First-principles data

Q: What does DFT-r2SCAN give for Y2CuB4O10 (#14) (600 K)?
A: The κ_lat (a axis) is 4.0 W/m·K, the lattice thermal conductivity along the b axis is 4.2 W/m·K and the κL along c is 5.5 W/m·K.

Q: What does DFT-HSE06 give for SrSnF4 (P4/nmm)?
A: The electronic dielectric constant is 2.99, the refractive index is 1.73, the optical birefringence is 0.120, the optical reflectivity at photon energies below Eg is 0.071 and the electronic polarisability is 8.76 Å³ per formula unit.

Task: estimate the DFT-r2SCAN result for BiMgIO6 (#149) (300 K).
Answer: frequency ω at which the normalized cumulative κL of 100 nm grains reaches 50% 77 cm^-1 and frequency ω at which the normalized cumulative κL of 100 nm grains reaches 90% 387 cm^-1

Q: What does DFT-r2SCAN give for NbRhSn (F-43m)?
A: The largest linear electro-optic coefficient is 2.81 pm/V, the maximum n³r is 283 pm/V, the maximum electro-optic figure of merit n³r/ε (ε along the field) is 9.00 pm/V and the refractive index is 4.656.

Q: What does DFT-HSE06 give for YMoN3 (#11)?
A: The electronic dielectric constant is 7.08, the refractive index is 2.66, the optical birefringence is 0.418, the optical reflectivity at photon energies below Eg is 0.206 and the electronic polarisability is 12.4 Å³ per formula unit.

Q: What does r2SCAN+U give for CrP3O9 (P21/c) (at 300 K)?
A: The intragranular κ_lat along the a axis (grain size 100 nm) is 1.6 W/m·K, the κL ∥ b (within one 100 nm grain) is 1.4 W/m·K and the κL ∥ c (within one 100 nm grain) is 1.9 W/m·K.

Q: What does HSE06 + SOC give for AgCdInS3 (Cm)?
A: The electrical conductivity per relaxation time σ/τ of the undoped material at 900 K is 0.0033 ×10¹⁸ per Ω m s.

Q: What does r2SCAN + SOC give for holes in Sr4PtTi3O12 (#83) (remark: The undoped crystal's own electrons and holes change the coefficient by 10 μV/K or more up to 10¹⁸ per cm³ at 900 K, and the second set's often at heavier doping and lower temperature too. Those values hang on the gap, and on giving electrons and holes the same relaxation time. r2SCAN usually makes a gap too narrow. HSE06 gives these bands a gap of 2.66 eV)?
A: The thermopower S with 1e+18 carriers/cm³ at 900 K is 729 uV/K, the thermopower S with 1e+19 carriers/cm³ at 900 K is 547 uV/K, the thermopower S with 1e+20 carriers/cm³ at 900 K is 349 uV/K and the thermopower S with 1e+21 carriers/cm³ at 900 K is 146 uV/K.

Q: What does r2SCAN+U give for Sr2InMoO6 (#14)?
A: The one-dimensional rms displacement of Sr atoms at 0 K is 0.041 Å, the one-dimensional rms displacement of In atoms at 0 K is 0.031 Å, the one-dimensional rms displacement of Mo atoms at 0 K is 0.030 Å and the one-dimensional rms displacement of O atoms at 0 K is 0.060 Å.

Task: estimate the DFT-r2SCAN result for Sc6TeO12 (#148) (300 K).
Answer: frequency ω at which the normalized cumulative κL of 100 nm grains reaches 50% 95 cm^-1 and frequency ω at which the normalized cumulative κL of 100 nm grains reaches 90% 304 cm^-1

Q: What does DFT-r2SCAN give for the N 1s core level of Sr6GaN5 (#193) (reference: TiN, in space group 225)?
A: The binding energy relative to the valence band maximum is 394.64 eV, the core-level binding energy shift is -2.53 eV, the initial-state component of the XPS chemical shift is -2.79 eV and the final-state contribution to the CLS is 0.26 eV.

Task: estimate the r2SCAN + SOC result for holes in PbO2 (lead dioxide) (#12) (remark: The undoped crystal's own electrons and holes change the coefficient by 10 μV/K or more up to 10¹⁹ per cm³ at 300 K, up to 10²⁰ at 600 K and up to 10²¹ at 900 K, and the second set's often at heavier doping and lower temperature too. Those values, of which some even have their sign reversed, hang on the gap, and on giving electrons and holes the same relaxation time. r2SCAN usually makes a gap too narrow. HSE06 gives these bands a gap of 0.77 eV).
Answer: thermopower S with 1e+18 carriers/cm³ at 600 K -110 uV/K, thermopower S with 1e+19 carriers/cm³ at 600 K -100 uV/K, thermopower S with 1e+20 carriers/cm³ at 600 K 94 uV/K and thermopower S with 1e+21 carriers/cm³ at 600 K 199 uV/K